Within LDA, the (110) surface of Heusler YAu<sub>2</sub>In (9.7 Å thick) is found to have a density of states within about 0.2 eV of the Fermi energy of 0.592 states/eV per atom.